Simulation summary

AM05 gives L11 NiCu (space group R-3m) a density of states within about 0.2 eV of the Fermi level of 0.862 states/eV per atom and a mean Fermi velocity of 3.465 10⁵ m/s.

rev-vdW-DF2 predicts that WMoSe2Te2 (space group Pm) (+1% uniaxial strain along [100]) has a calculated band gap of 0.00 eV.

GGA-PBE gives Nb1 Si8 W3 (space group Cmmm) (+2% uniaxial strain along [010]) a density of states within about 0.4 eV of the Fermi level of 0.243 states/eV per atom.

GGA-PBEsol predicts that Hf1 Pb2 S6 Ti1 (space group Amm2) has a volume of 23.5 Å³/atom.

GFN1-xTB (tight binding) gives Ti8C5 (space group R-3m) a volume of 11.8 Å³/atom.

RPBE gives Ge2 Pb1 Sn1 (space group R3m) (+0.5% uniaxial strain along [0001]) a volume of 33.1 Å³/atom.

GGA-PBEsol gives Ag4 Cs1 I6 Rb1 (space group Amm2) (+1.2% uniaxial strain along [010]) a lattice constant a of 5.782 Å, a lattice constant b of 11.33 Å, a lattice constant c of 13.92 Å, a density of 5.136 g/cm³, a mean distance to the nearest neighbour of 2.972 Å and a shortest distance from I to its first shell of neighbours of 2.773 Å.

MS2 predicts that a sheet of Bi1 S3 Sb1 has an electron affinity of 5.06 eV.

GGA-PBE gives C15 NaPt₂ (space group Fd3̄m) (at 2.5 GPa) a lowest optical phonon at the zone centre (negative if imaginary) of 68.94 cm⁻¹.

HSE06@PBE predicts that Al1 F4 Tl1 (space group P4/mmm) (+3% uniaxial strain along [001], other dimensions held) has a calculated band gap of 5.43 eV.

GGA-PBEsol predicts that diamond-cubic Ge (space group Fd3̄m) (remark: doubtful) has a density of 5.247 g/cm³. Experimentally, Ge (Fd-3m) has a density of 5.36 g/cm³ (298 K).

WC gives Li1 Na1 Nb2 O6 (space group R3) a calculated band gap of 3.27 eV.

GGA-PBEsol gives Ge1 O4 Si1 (space group Cmmm) (-1.5% uniaxial strain along [100]) a static dielectric constant of 12.0.

r²SCAN gives O5 Pb2 Te1 (space group C2/m) a mean distance from the Te site to its 4 nearest neighbours of 1.828 Å.

PBE+D3(BJ) gives Bi1 Sb1 Te1 (space group P3m1) a lattice constant a of 4.377 Å, a lattice constant c of 17.51 Å, a density of 7.859 g/cm³ and a mean distance to the nearest neighbour of 3.034 Å.

WC gives Hf3 O8 W1 (space group Pmmm) (+1% biaxial strain in the (001) plane) a calculated band gap of 0.00 eV.